Calculated properties

Mo2GaC MAX phase (P63/mmc), neutral Ga vacancy, 32-atom cell, from the pure elements / DFT-PBEsol / formation enthalpy: 2.15 eV
Ag1 Mg1 Y1 (P31m), neutral V_Mg center (9-fold site), 27 atoms per supercell, pure elements as reference / DFT-r2SCAN / formation enthalpy: 0.58 eV